crystal, system, functional, remark, edge a of its 12-atom cell [Å], edge b of its 12-atom cell [Å], edge c of its 12-atom cell [Å]
bulk polar (Pca21) Hf0.5Zr0.5O2, "ordered alloy, at +2% biaxial strain in its (001) plane", r²SCAN+rVV10, not checked against measurements, 5.350, 5.136, 4.998
"Al₀.₆₇Sc₀.₃₃N (wurtzite, bulk)", "ordered alloy with zigzag chains of the rarer cation, at -1% biaxial strain in its (0001) plane", r²SCAN+rVV10, not checked against measurements, 5.580, 5.600, 5.016